- Mn10O9 (space group P-4): r2SCAN crystallographic density D_x 4.75 g/cc, E_compound − E_competing phases 10 meV/atom, cohesive energy per atom 4.84 eV atom⁻¹
- triclinic Li5Mn3Al2O10 (space group P-1): PBE crystallographic density D_x 3.81 g/cc, E_compound − E_competing phases 32 meV/atom, cohesive energy per atom 5.06 eV atom⁻¹
- ThCoH4 (space group P21/m): r2SCAN crystallographic density D_x 8.75 g/cc, E_compound − E_competing phases 20 meV/atom, cohesive energy per atom 3.77 eV atom⁻¹, Fermi-level density of states 0.06 per eV per atom
- orthorhombic GaCrS3 (space group Pnma): PBE crystallographic density D_x 3.40 g/cc, E_compound − E_competing phases -10 meV/atom, cohesive energy per atom 3.90 eV atom⁻¹